First-principles data

At the DFT-r2SCAN level, As incorporated on the Sn sublattice (As$_{Sn}$) in tetragonal SnNbTi$_2$ (P4$_2$/mmc) (site fraction 1/8) shows an a of 5.253 Å, a unit cell dimension c of 5.190 Å, an avg. dopant–NN distance (12 neighbors) of 2.822 Å and a volume change per atom of -1.324 %.